Computed values

At the PET-OMAD-S (machine-learned potential) level, Ag1 Al4 Cu1 in #156 shows a bulk modulus of 90 GPa.
According to r²SCAN, Cr3 Ta4 in #139 (remark: without LO-TO splitting) has a top optical phonon of 285 cm-1.
At the r²SCAN0 level, Ca1 Se2 Sn1 in #166 (in the SrSnSe₂ lattice) shows a computed smallest direct gap of 2.329 eV.
At the r²SCAN level, Ca2 P1 Si1 Sn2 in #99 (in the Ca₂Sn₂AsP lattice) shows a density of states within about 0.2 eV of the Fermi level of 0.349 states/eV per atom, a Drude plasma energy (mean over directions) of 3.541 eV, a Drude plasma energy (in the basal plane) of 4.019 eV, a Drude plasma energy (along c) of 2.303 eV, a resistivity times mean free path, ρλ (mean over directions) of 25.38 10⁻¹⁶ Ω m² and a resistivity times mean free path, ρλ (in the basal plane) of 19.91 10⁻¹⁶ Ω m².
At the LDA level, PbMg2ZnSeTe3 in Amm2 (on the lattice of HgMg2ZnSeTe3) shows a density of states within about 0.2 eV of the Fermi level of 0.214 states/eV per atom.
At the PET-MAD-S 1.6 (machine-learned potential) level, Mo5 W4 in #164 shows a bulk modulus of 211 GPa.
At the HSE06 level, Ga1 Pt5 in #189 shows a volume of 15 Å³/atom.
According to PET-MAD-S 1.6 (machine-learned potential), Au3 Li1 Y4 in #123 has an energy of formation of -0.7 eV/atom.